Sr2Ru3O10 [P-1] by HSE06 hybrid DFT -> calculated lowest direct bandgap 1.23 eV